First-principles data

formula  symmetry  system  functional  remark  work function [eV]
PdCo2NiGe2  P3m1  (11-20) surface plane, 6.0 Å thin film  EV93  doubtful  4.14